{"formula": "CaGe4Ir4Sr", "sg": "Cmmm", "xc": "DFT-r2SCAN", "mean bond length at the Ca site for 16-fold coordination [Å]": 3.305}